Calculated properties

crystal  space group  system  method  IP [eV]
Al4SnO7(100)  Pmn2_1  SnO-terminated, with AlO beneath, from the bulk band edges  hybrid DFT (HSE06)  6.53